[HSE06] α-triphosphorus pentanitride in C2/c, P-site As (site 2 of 2), As doping level: 8.33%: theoretical largest spacing between adjacent energy levels near the Fermi level = 4.938 eV, theoretical gap between the highest occupied and lowest unoccupied levels = 4.938 eV; vs measured: P3N5 (amorphous): optical gap = 5.1 eV (film, approximate value)
[r²SCAN+rVV10] tetragonal Ge2PdTi2 in P4/mbm, Ge-site Pb, Pb doping level: 25%: average DOS within approximately ±0.4 eV of the Fermi level = 0.752 states/eV per atom
[LDA] cubic Bi3Zr4 in I-43d, Bi-site Sb, 1-in-12 replacement (remark: doubtful: it includes the strain energy of another functional's geometry): ΔE_sub = -0.82 eV
[HSE06] orthorhombic BiCuS3Sr in Cmcm: median energy of optical transitions = 5.638 eV